Compound & Space group & Case & Functional & Heat of formation [eV atom⁻¹] \\
\hline
WSn$_2$BaO$_6$ & #148 & - & DFT-r2SCAN & -2.04 \\
V$_4$NbHf & #216 & - & DFT-r2SCAN & 0.00 \\
AuBiO$_2$ & #11 & - & DFT-r2SCAN & -0.82 \\
tantalum triselenide & #11 & spin polarisation off & optB86b-vdW & -0.64 \\
Cu$_2$SiTe$_3$ & #62 & - & r²SCAN+rVV10 & -0.04 \\
MnGeO$_4$ & #47 & - & DFT-r2SCAN & -1.91 \\
Co5Si9P & P-1 & - & DFT-r2SCAN & -0.40 \\
Hf$_3$CaN$_4$ & #221 & - & DFT-r2SCAN & -1.78 \\
HfRu$_2$Si & #225 & - & DFT-r2SCAN & -0.84 \\
GaZn$_3$Mg$_6$ & #186 & - & DFT-r2SCAN & -0.10 \\
CuTcSc$_2$ & #225 & - & r²SCAN+rVV10 & -0.23 \\
NaCa3Zr4N8 & R-3m & - & DFT-PBEsol & -1.46 \\
L10 CoPt & P4/mmm & - & DFT-r2SCAN & -0.14 \\
SnNa$_2$GeI$_3$Br$_3$ & #146 & spin polarisation off & r²SCAN+rVV10 & -0.94 \\
RuLiO$_3$ & #161 & - & DFT-r2SCAN & -1.47 \\
GdFeO3-type lanthanum titanium trioxide & - & - & DFT-r2SCAN & -3.50 \\